Simulation summary

## OsTa₄ in I4/m, tetragonal
DFT-HSE06 results
cell volume per atom: 17 Å³ per atom